Q: What does hybrid DFT (HSE06) give for a sheet of Hf₄ZrS₈Te₂?
A: The lattice constant a is 3.730 Å, the lattice constant b is 32.09 Å and the height between the outermost atoms is 4.032 Å.

Task: estimate the DFT (r2SCAN) result for an In_Zn center in Mg₅Zn₄ in I4/mmm (1 in 12).
Answer: lattice constant a 8.832 Å, lattice constant c 4.240 Å, mean distance from the doped site to its 12 nearest neighbours 2.994 Å and change in volume per atom 2.424 %

Q: What does DFT (r2SCAN) give for a Sn_Sb center (next to 2 Se and 4 Te) in Ge₂Sb₂SeTe₄ in Cm (1 in 8)?
A: The lattice constant a is 13.51 Å, the lattice constant b is 5.971 Å, the lattice constant c is 9.528 Å, the mean distance from the doped site to its 6 nearest neighbours is 3.089 Å and the change in volume per atom is 0.462 %.

Task: estimate the DFT (r2SCAN) result for a F_N center (site 4 of 4) in Mo₇RuN₈ in P3m1 (1 in 16).
Answer: lattice constant a 5.724 Å, lattice constant c 5.728 Å, mean distance from the doped site to its 6 nearest neighbours 2.370 Å and change in volume per atom 1.441 %

Task: estimate the DFT (r2SCAN) result for W substituting for Nb in NbV2 in Fd-3m (1 in 8).
Answer: lattice constant a 7.106 Å, mean distance from the doped site to its 16 nearest neighbours 2.958 Å and change in volume per atom -0.873 %

Q: What does DFT (r2SCAN) give for a Mn_Ge center in Cd₂GeAs₄ in Pnma (1 in 4)?
A: The lattice constant a is 7.301 Å, the lattice constant b is 7.513 Å, the lattice constant c is 12.60 Å, the mean distance from the doped site to its 4 nearest neighbours is 2.474 Å and the change in volume per atom is -0.472 %.

Task: estimate the DFT (r2SCAN) result for an In_Pd center (8-fold site) in Sr₂CaPd₃Sb₄ in C222 (1 in 9).
Answer: lattice constant a 6.637 Å, lattice constant b 6.629 Å, lattice constant c 11.89 Å, mean distance from the doped site to its 8 nearest neighbours 3.221 Å and change in volume per atom 2.039 %

Q: What does DFT (r2SCAN) give for a Cd_Zn center (site 1 of 2) in beta-zinc diphosphide in P2₁/c (1 in 8)?
A: The lattice constant a is 8.879 Å, the lattice constant b is 7.347 Å, the lattice constant c is 7.578 Å, the mean distance from the doped site to its 4 nearest neighbours is 2.478 Å and the change in volume per atom is 2.493 %.

Q: What does DFT (r2SCAN) give for AgCuAl in P21/m?
A: The lattice constant a is 4.689 Å, the lattice constant b is 4.401 Å, the lattice constant c is 4.812 Å, the density is 7.588 g/cm³, the mean distance to the nearest neighbour is 2.633 Å and the β of the conventional cell is 119.0 °.

Task: estimate the hybrid DFT (HSE06) result for an As_Si center in thortveitite (scandium disilicate) in C2/m (1 in 8).
Answer: lattice constant a 6.486 Å, lattice constant b 8.536 Å, lattice constant c 4.759 Å, mean distance from the doped site to its 4 nearest neighbours 1.789 Å and change in volume per atom 1.829 %

Task: estimate the r²SCAN+D3(BJ) result for a P_Se center (site 3 of 4) in ordered W₀.₂₅Mo₀.₇₅Se₂ in P6̄m2 (3.12% P).
Answer: lattice constant a 3.303 Å, lattice constant c 25.84 Å, mean distance from the doped site to its 3 nearest neighbours 2.399 Å and change in volume per atom -0.646 %

Q: What does DFT (r2SCAN) give for Sn substituting for Al (site 2 of 4) in BaCa3Al8 in Cm (1 in 24)?
A: The lattice constant a is 9.931 Å, the lattice constant b is 5.732 Å, the lattice constant c is 10.09 Å, the mean distance from the doped site to its 6 nearest neighbours is 2.938 Å and the change in volume per atom is 0.994 %.

Q: What does hybrid DFT (HSE06) give for Sr₂AgO₂Br in R3̄m?
A: The lattice constant a is 4.005 Å, the lattice constant c is 30.17 Å, the density is 4.694 g/cm³, the mean distance to the nearest neighbour is 2.368 Å and the shortest distance between two atoms is 2.038 Å.

Task: estimate the DFT (PBEsol) result for a Hg_Al center (site 3 of 6) in MnCu₃Al₆ in P3m1 (1 in 24).
Answer: lattice constant a 4.088 Å, lattice constant c 10.09 Å, mean distance from the doped site to its 11 nearest neighbours 2.779 Å and change in volume per atom 0.919 %

Q: What does DFT (r2SCAN) give for Hf₃BSe₃ in P2₁/m?
A: The lattice constant a is 7.493 Å, the lattice constant b is 3.610 Å and the lattice constant c is 10.41 Å.

Q: What does DFT (r2SCAN) give for ZrTi₂C₃ in I4/mmm?
A: The lattice constant a is 3.174 Å, the lattice constant c is 13.37 Å, the density is 5.500 g/cm³, the mean distance to the nearest neighbour is 2.147 Å and the shortest distance between two atoms is 2.099 Å.